| Crystal | System | Method | Remark | Adsorption energy penalty vs. the clean surface (positive = weaker binding) [eV] |
|---|---|---|---|---|
| MoO$_{2}$(C5H7O2)2 on the Mo(110) surface precovered with 9.1 O per nm² | 1.75 nm² cell, acac: acetylacetonate | optB88-vdW//rev-vdW-DF2 | the same calculation in rev-vdW-DF2 missed its lab check on clean surfaces; an adsorbed state may be short-lived | 0.90 |
| HCOOH/Rh(211) with 1.7 acac nm⁻² preadsorbed | 1.78 nm² cell, acac: acetylacetonate | rev-vdW-DF2 | this method missed its lab check on clean surfaces; the clean surface's cell may differ in width | 0.05 |
| Ru(C6H6)(chd) adsorbed on Ru(10-15) precovered with 1.2 chd per nm² | 1.69 nm² cell, chd: 1,3-cyclohexadiene | r2SCAN+rVV10//rev-vdW-DF2 | the same calculation in rev-vdW-DF2 missed its lab check on clean surfaces; an adsorbate's ring lies on the surface, and has nearly left its metal; an adsorbed state may be short-lived | 0.93 |